First-principles data

EAM (force field) run on Co3PtNi2 [P2/m] finished: minimum optical phonon frequency ω_min at the Γ point (imaginary modes negative) = 85.85 cm-1
PET-OMAD-S (machine-learned potential) run on Mo2Al2WC5 [No. 160] finished: minimum optical phonon frequency ω_min at the Γ point (imaginary modes negative) = 34.42 cm-1
PBEsol run on Mn4BaO7 [No. 176] (remark: not the ground state) finished: minimum optical phonon frequency ω_min at the Γ point (imaginary modes negative) = 57.40 cm-1
SevenNet-l3i5 (machine-learned potential) run on NiCo4Ru [No. 38] finished: minimum optical phonon frequency ω_min at the Γ point (imaginary modes negative) = 93.39 cm-1
r2SCAN run on Pb2GaAu2 [No. 36] finished: minimum optical phonon frequency ω_min at the Γ point (imaginary modes negative) = 16.17 cm-1
PBEsol run on ULiO3 [No. 167] finished: minimum optical phonon frequency ω_min at the Γ point (imaginary modes negative) = -70.90 cm-1
SG4 run on ordered In0.25Ga0.75P0.5Sb0.5 [No. 35] finished: minimum optical phonon frequency ω_min at the Γ point (imaginary modes negative) = 47.98 cm-1
PET-OMAD-S (machine-learned potential) run on YCa3Te4 [No. 65] finished: minimum optical phonon frequency ω_min at the Γ point (imaginary modes negative) = 54.95 cm-1